Hf24Mo8C32N (P1, no. 1), spin polarisation off by r²SCAN -> heat of formation -0.77 eV per atom
(11-20) Ti6GaC surface (R-3, no. 148) by r²SCAN -> specific surface energy 2.06 J m⁻²
dizirconium silicide (Zr2Si) (I4/mcm, no. 140), (110)-oriented surface by r²SCAN+rVV10 -> specific surface energy 2.54 J m⁻²
(11-20) Cu2ZrSn surface (P6_3/mmc, no. 194) by r²SCAN (remark: on (11−20), next to Cu and Zr) -> dissociation barrier of adsorbed CO2 (r2SCAN) 0.76 eV, CO2 dissociated-state energy with the fragments next to each other (r2SCAN meta-GGA) -1.95 eV, DFT-r2SCAN transition-state energy for bond cleavage in CO2 -1.09 eV
Mn6AlGe (C2/m, no. 12) by r²SCAN+rVV10 -> heat of formation -0.20 eV per atom
Cu9In11Se20 (I-4), neutral In vacancy, In-rich by r²SCAN -> ΔEf -1.55 eV
(11-21) Fe6Ge2B surface (P-62m, no. 189) by r²SCAN -> specific surface energy 1.73 J m⁻²
Bi3ScSe6 (P21/m) by G0W0 with spin-orbit coupling -> calculated band gap 0.68 eV
FeNi15Sb4 (P2_1/m, no. 11) by r²SCAN -> calculated band gap 0.00 eV
La2NiO4 (Cmce), interstitial Mg by r²SCAN+U -> insertion voltage for a single Mg atom -0.16 V, lattice volume expansion due to a single magnesium interstitial 17.4 Å3, change in total magnetic moment of the cell on adding one Mg atom 2 Bohr magnetons
Hf3P (I-4) by r²SCAN -> proportion of the equilibrium crystal habit covered by {001} faces 1.6 %
Mn3Al2B2 (Cmmm, no. 65), spin polarisation off by r²SCAN -> shear elastic modulus 144 GPa, modulus of elasticity in tension 355 GPa